Crystal & System & Method & Remark & Forward energy barrier [eV] \\
\hline
a Ga dangling bond (backed by three As) near the interface of Al2O3 on In0.5Ga0.5As(110) & 1.2 Å into the In0.5Ga0.5As from interface 1, the upper (110) face of In0.5Ga0.5As against Al2O3, total charge 0, reaction: Ga• + H2 → Ga-H + H & HISS & one path at one site in one model; the released atom ends up bonded, not free; not checked against measurements & 0.85 \\